Computed values

GGA-PBE gives HfZrSiGeO8 in I-4m2 (+3% uniaxial deformation along [110], cell otherwise fixed) an energy relative to the unstrained cell of 7.441 meV/atom and a uniaxial stress, positive in tension of 7.148 GPa.